{"formula": "BaYAuTe3", "sg": "P2_1/m, monoclinic", "case": "in the BaScAuTe3 lattice", "xc": "B1WC", "theoretical direct band gap [eV]": 1.036}
{"formula": "Ba5Ta4O15", "sg": "P-3m1, trigonal", "case": "ε_[1-100] = +1.6%, uniaxial", "xc": "r2SCAN50", "theoretical direct band gap [eV]": 7.911, "strain energy per atom [meV per atom]": 2.459, "uniaxial tensile stress (negative in compression) [GPa]": 3.460}
{"formula": "TiSiO4", "sg": "I-4, tetragonal", "xc": "DFT-PBEsol", "G_VRH [GPa]": 25.97, "E_Hill [GPa]": 72.04, "elastic constant C11 [GPa]": 145.5, "elastic constant C12 [GPa]": 76.76, "elastic constant C13 [GPa]": 95.10}
{"formula": "Cu2CdHfS2Se2", "sg": "Fmm2, orthorhombic", "xc": "DFT-r2SCAN", "volumetric mass density [g/cc]": 5.872, "nearest-neighbor distance averaged over all atoms [Å]": 2.385, "cell length a [Å]": 8.063, "cell length b [Å]": 8.108, "c-axis length [Å]": 11.07, "mean bond length between the Hf site and its 4 nearest neighbours [Å]": 2.467}
{"formula": "ordered Hf0.5Zr0.5V5", "sg": "C2/m, monoclinic", "case": "-0.8% isotropic strain within the (001) plane", "xc": "DFT-HSE06", "volume [Å³/atom]": 14.6}
{"formula": "Mg2SnSiP4", "sg": "I-4, tetragonal", "xc": "DFT-PBEsol", "volume [Å³/atom]": 22.7}
{"formula": "TeAsCl", "sg": "P6_3mc, hexagonal", "xc": "DFT (LDA)", "theoretical direct band gap [eV]": 1.139}
{"formula": "CsRbNaAlH6", "sg": "F-43m, cubic", "case": "+0.5% isotropic strain within the (001) plane", "xc": "DFT-PBEsol", "volume [Å³/atom]": 14.6}
{"formula": "TaW", "sg": "Cmmm", "xc": "DFT-PBEsol", "ρ(300 K) [μΩ·cm]": 6.5}
{"formula": "Y3LuZr2P6", "sg": "Amm2, orthorhombic", "xc": "DFT-r2SCAN", "N(E) within ~0.4 eV of EF [states/eV per atom]": 0.262, "highest Gamma-point phonon wavenumber of the calculated cell [cm⁻¹]": 335.7, "excess enthalpy over a mechanical mixture of I4/mmm Y2ZrP3 and I4/mmm Lu2ZrP3 [meV per atom]": 3.546}
{"formula": "YPdAs", "sg": "P6_3mc, hexagonal", "xc": "DFT-r2SCAN", "formation energy per atom [eV per atom]": -1.31}
{"formula": "Cs2SeCl4Br2", "sg": "I4/mmm, tetragonal", "case": "+3% biaxial strain parallel to (001), zero out-of-plane strain", "xc": "DFT-PBEsol", "static dielectric constant": 8.3}